Computed values

compound; symmetry; case; theory; remark; result
YAuO; P4/nmm; (100) surface, 3.8 Å film; SG4; -; EA 3.4 eV
InPd2O4; C2/c, monoclinic; substitutional zinc impurity at the indium site, 1 in 4; HSE06; -; DOS within ~0.4 eV of E_F 0.209 states/eV per atom
2H-tantalum diselenide; -; substitutional oxygen impurity at the selenium site, 1 in 16; BEEF-vdW; -; DOS within ~0.4 eV of E_F 0.631 states/eV per atom
ordered InAs0.2Sb0.8; R-3m, rhombohedral; (11-20) slab, 8.4 Å film; HSE06; doubtful: it includes the strain energy of another functional's geometry; surface energy per unit area 0.4 J m⁻²
Cu2NiCo; R3m, rhombohedral; -; PBEsol; -; average volume per atom 11 Å^3/atom
Z phase (CrNbN); -; (110) slab, 6.4 Å film; HSE06; -; DOS within ~0.2 eV of E_F 0.313 states/eV per atom
GaNa5Ge2; P21/m, monoclinic; -; r²SCAN+D3(BJ)-ATM; -; "calculated widest DOS gap near the Fermi level E_F 0.428 eV; calculated highest occupied to lowest unoccupied eigenvalue gap 0.428 eV"
ZnCu4Ni4; I4/mmm, tetragonal; -; PBEsol; -; "DOS within ~0.2 eV of E_F 0.843 states/eV per atom; modulus of rigidity (Hill average) 75.64 GPa; Young's modulus (Voigt–Reuss–Hill average) 200.3 GPa; C11 324.2 GPa; C12 86.57 GPa; C13 159.2 GPa"